Computed values

[PET-OMAD-S (machine-learned potential)] SnGe [Pmma], +1.6% uniaxial strain along [100]: energy relative to the unstrained cell = 1.417 meV/atom, uniaxial stress, positive in tension = 0.992 GPa
[PET-OMAD-S (machine-learned potential)] potassium tetrachloropalladate [No. 123], +2.4% equibiaxial strain in (100): energy relative to the unstrained cell = 3.017 meV/atom, mean in-plane stress, positive in tension = 0.670 GPa
[PBE+D3(BJ)] MoS4Ti [No. 187]: volume = 17.7 Å³ per atom
[DFT (PBE)] ordered Zn0.5Cd0.5Se [No. 156], +1.2% equibiaxial strain in (0001): lattice constant a = 4.249 Å, lattice constant c = 13.77 Å, density = 5.179 g/cm³, mean distance to the nearest neighbour = 2.556 Å, shortest distance from Zn to its first shell of neighbours = 2.484 Å, longest distance from Zn to its first shell of neighbours = 2.563 Å